First-principles data

* zinc-blende ScN (space group F$\bar{4}$3m), point defect Cd$_\text{Sc}$, 1 in 16: mBJ net spin magnetic moment per cell 1 Bohr magnetons, highest spin magnetic moment among all atomic sites 0.171 Bohr magnetons